Benchmark for Ca11GaSb9 (Iba2)

### Density
| source | value | notes |
|---|---|---|
| r2SCAN+rVV10 | 4.37 g/cm³ | calculated |
| lab | 4.355 g/cm³ | orthorhombic, 130 K, from X-ray cell |